First-principles data

Task: estimate the DFT-HSE06 result for BeZnCd$_{2}$S$_{2}$Se$_{2}$ (Pm).
Answer: calculated band gap 2.6 eV

Q: What does DFT-PBEsol give for Ga$_{2}$AlP$_{2}$As (I$\bar{4}$m2)?
A: The static permittivity is 13.

Task: estimate the mBJ result for YAgO$_{2}$ (P6$_{3}$/mmc).
Answer: calculated band gap 3.1 eV

Q: What does DFT (LDA) give for In$_{3}$AsSb$_{2}$ (Imm2) (remark: doubtful: it includes the strain energy of another functional's geometry)?
A: The energy of formation is -0.1 eV per atom.

Q: What does DFT-HSE06 give for Al$_{2}$CO (P$\bar{4}$m2)?
A: The calculated smallest direct gap is 2.308 eV.

Task: estimate the optPBE-vdW result for LiFePb$_{2}$O$_{6}$ (R3).
Answer: energy of formation -1.4 eV per atom

Task: estimate the GFN1-xTB (tight binding) result for wurtzite BP (+2.25% (11$\bar{2}$0) biaxial strain).
Answer: energy relative to the unstrained cell 14.94 meV/atom and mean in-plane stress, positive in tension 8.540 GPa

Q: What does DFT-r2SCAN give for K$_{2}$CaHfS$_{4}$ (P2/m) (remark: without LO-TO splitting)?
A: The top optical phonon is 315 cm⁻¹.